First-principles data

- reaction of the HF<sub>2</sub>⁻ anion with TaO(OH)<sub>2</sub>–OTaO(OH)<sub>2</sub> (model compound for Ta<sub>2</sub>O<sub>5</sub>) that cleaves the Ta–O linkage in water, 6 further explicit waters, etchant at 1 mol/L, a path on which the metal first binds the new group: ωB97M-V/SMD//B3LYP-D4 (remark: this method missed its lab check; no saddle was found, so a constrained structure stands in for it; includes the metal's uptake of water; the metal may hold too few waters; forms with a further bridge, which can be much lower, were left out) ΔE<sub>el</sub>(separated reactants → TS4, Ta–O scission) -178.5 kJ mol⁻¹